Simulation summary

At the DFT (PBEsol) level, the band of the rock of CH3 bonded to Si (the 3rd highest in wavenumber of 4 such; one mode per cell) at the reacting site after the step O-H* + SiMe3Cl → O-SiMe2Cl* + CH4 on OH-terminated α-cristobalite SiO2(101) with 4.9 single Si-OH groups per nm² (lateral cell size 1.6 nm²) (remark: not checked against measurements; the product may have lower forms) shows an infrared intensity (per cell, field normal to the surface) of 6.9 km/mol.
According to DFT (PBEsol), the band of the Si-H stretch of SiH bonded to three Si (one mode per cell) at the reacting site after the step PH3(g) → PH2* + H* (at the two atoms of one dimer (bare Si and bare Si)) on clean (2 × 1) Si(001) surface (lateral cell size 2.4 nm²) (remark: not checked against measurements; the product may have lower forms; rough, from few k-points) has an infrared intensity (per cell, summed over both in-plane directions) of 18 km/mol.